r2SCAN meta-GGA run on Ag₅Au₃ (I4̄m2, no. 119) finished: resistivity times mean free path along worst axis = 11.2 ×10⁻¹⁶ Ω m²
r2SCAN+rVV10 run on C₄H₁₇N₈O₄PS₂ (P1̄, no. 2) finished: nearest neighbours (H–O) = 0.97 Å, nearest neighbours (H–N) = 1.01 Å, nearest neighbours (C–N) = 1.31 Å, nearest neighbours (H–P) = 1.41 Å, nearest neighbours (P–O) = 1.53 Å, nearest neighbours (C–S) = 1.68 Å
r2SCAN meta-GGA run on WPt₃Cu₂ (P4/mmm, no. 123) finished: nearest neighbours (Pt–Cu) = 2.61 Å, nearest neighbours (W–Pt) = 2.74 Å
r2SCAN meta-GGA run on HfFeIrGa (F4̄3m, no. 216) finished: sizes of spin moments (with spin-orbit coupling, Fe) = 1.06 μB
r2SCAN meta-GGA run on BiMnIn2S6 (P-1) finished: quadrupole coupling size (Mn) = 9.65 MHz, highest NQR line (Mn) = 2.80 MHz
HSE06 hybrid DFT run on Li₃Fe₃CrO₈ (C2/m, no. 12) finished: theoretical band gap = 2.03 eV
r2SCAN meta-GGA run on CuAu₃Ga (P1̄, no. 2) finished: field gradient Vzz (Cu) = 0.88 ×10²¹ V/m², field gradient's asymmetry (Cu) = 0.83, quadrupole coupling size (Cu) = 4.66 MHz, highest NQR line (Cu) = 2.58 MHz, field gradient Vzz (Ga) = 3.68 ×10²¹ V/m², field gradient's asymmetry (Ga) = 0.74
r2SCAN meta-GGA run on Co₈FeS₈ (Fm3̄m, no. 225) finished: permittivity at 633 nm (ε1) = 17, permittivity at 633 nm (ε2) = 34
r2SCAN meta-GGA run on Ni₂Al₅ (C2/c, no. 15) finished: states at the Fermi level per eV per atom of its element (Ni 3d) = 0.24, states at the Fermi level per eV per atom of its element (Al 3p) = 0.19
r2SCAN meta-GGA run on RbLiO (Pnma) finished: quadrupole coupling size (Li) = 0.531 MHz, highest NQR line (Li) = 0.277 MHz, field gradient Vzz (O) = 3.24 ×10²¹ V/m², field gradient's asymmetry (O) = 0.05, quadrupole coupling size (O) = 2.01 MHz, highest NQR line (O) = 0.602 MHz
r2SCAN meta-GGA run on Co₃NiN (Pm3̄m, no. 221) finished: colour CIELAB (L*) = 76, colour CIELAB (a*) = 0.00, colour CIELAB (b*) = 2, colour CIELAB (C*) = 2
r2SCAN meta-GGA run on Y₆In₂C (Fm3̄m, no. 225) finished: wavelength (dip in reflectance) = 540 nm, reflectance (dip in reflectance) = 42 %